First-principles data

IrSn<sub>2</sub> (Fm-3m, No. 225), vanadium incorporated on the Sn sublattice, 1-in-16 replacement
functional: OFR2
density of states within about 0.4 eV of the Fermi level: 0.429 states/eV per atom

TiAu<sub>2</sub> (I4/mmm, No. 139)
functional: HSE06
density of states within about 0.4 eV of the Fermi level: 0.316 states/eV per atom
spin polarisation near the Fermi level: 30.36 %
largest spin moment on one atom: 0.732 μB

gamma-molybdenum monocarbide (P-6m2, No. 187), Sb incorporated on the Mo sublattice, 1-in-18 replacement
functional: r2SCAN+SOC
density of states within about 0.4 eV of the Fermi level: 0.262 states/eV per atom

ordered MoS<sub>0.5</sub>Te<sub>1.5</sub> (Pm, No. 6)
functional: rev-vdW-DF2
density of states within about 0.4 eV of the Fermi level: 0.377 states/eV per atom

LuAuAl (P31m), Y substituting for Lu, 1 in 9
functional: HSE06
density of states within about 0.4 eV of the Fermi level: 0.398 states/eV per atom

Ti<sub>6</sub>PdIn (Pm-3, No. 200)
functional: r2SCAN+SOC
density of states within about 0.4 eV of the Fermi level: 1.188 states/eV per atom

La<sub>5</sub>ZrZn<sub>6</sub>Sn<sub>6</sub> (P-31m, No. 162), mid pair
functional: r2SCAN
density of states within about 0.4 eV of the Fermi level: 0.371 states/eV per atom
interaction energy of the pair (negative for attraction): -0.308 eV

Ti<sub>2</sub>VRuO<sub>6</sub> (R3, No. 146), neutral Ti vacancy (site 2 of 2), 40 atoms per supercell
functional: HSE06
density of states within about 0.4 eV of the Fermi level: 0.000 states/eV per atom
net spin moment of the cell: 8 μB
largest spin moment on one atom: 1.641 μB

ZrIrGa2 (Cmcm), neutral B interstitial, 32-atom cell
functional: SG4
density of states within about 0.4 eV of the Fermi level: 0.403 states/eV per atom

Sc2CS (R-3m)
functional: v2-sregTM
density of states within about 0.4 eV of the Fermi level: 0.068 states/eV per atom

FePt<sub>2</sub>Ni<sub>9</sub> (P4/mmm, No. 123)
functional: r2SCAN+rVV10
density of states within about 0.4 eV of the Fermi level: 0.914 states/eV per atom
spin polarisation near the Fermi level: -66.17 %
largest spin moment on one atom: 3.195 μB

SrMgAg (Fmmm, No. 69)
functional: vdW-DF3-opt2
density of states within about 0.4 eV of the Fermi level: 0.607 states/eV per atom

Y<sub>4</sub>AsTe<sub>3</sub> (Cmmm, No. 65), P incorporated on the As sublattice, 1-in-4 replacement
functional: HSE06
density of states within about 0.4 eV of the Fermi level: 0.362 states/eV per atom

Ba<sub>2</sub>Ir<sub>3</sub>O<sub>9</sub> (I23, No. 197), H incorporated on the O sublattice (site 2 of 2), 1-in-18 replacement
functional: LDA
density of states within about 0.4 eV of the Fermi level: 0.502 states/eV per atom

Sc<sub>5</sub>Si<sub>3</sub> (P6<sub>3</sub>/mcm, No. 193)
functional: r2SCAN
density of states within about 0.4 eV of the Fermi level: 0.601 states/eV per atom

cubic Laves phase TiCo<sub>2</sub>, Be incorporated on the Co sublattice, Be doping level: 6.25%
functional: r2SCAN
density of states within about 0.4 eV of the Fermi level: 1.276 states/eV per atom

MgZnGaAl<sub>2</sub> (I4mm, No. 107), In incorporated on the Al sublattice, 1-in-10 replacement
functional: HSE06
density of states within about 0.4 eV of the Fermi level: 0.204 states/eV per atom

La<sub>3</sub>AlO (Cmcm, No. 63)
functional: HSE12s
density of states within about 0.4 eV of the Fermi level: 0.710 states/eV per atom

MgPd<sub>2</sub>Ag (P4/mmm, No. 123), neutral Mg vacancy, 32 atoms per supercell
functional: r2SCAN
density of states within about 0.4 eV of the Fermi level: 0.348 states/eV per atom

Co<sub>2</sub>NiCu<sub>3</sub>Al<sub>6</sub> (Cm, No. 8)
functional: HSE06
density of states within about 0.4 eV of the Fermi level: 0.196 states/eV per atom
spin polarisation near the Fermi level: -12.14 %

Y2Pd5Cu5 (Pmmm), Zr substituting for Y (18-fold site), 1 in 4
functional: HISS
density of states within about 0.4 eV of the Fermi level: 0.290 states/eV per atom

Ir<sub>4</sub>Co<sub>3</sub>Ru<sub>2</sub> (Imm2, No. 44)
functional: vdW-DF2
density of states within about 0.4 eV of the Fermi level: 1.206 states/eV per atom

Sn2Ge3 (C2/m), P substituting for Ge (site 2 of 3), 1 in 18
functional: optPBE-vdW
density of states within about 0.4 eV of the Fermi level: 0.182 states/eV per atom

BaCu<sub>2</sub>Si (Pmmn, No. 59)
functional: MS0
density of states within about 0.4 eV of the Fermi level: 0.374 states/eV per atom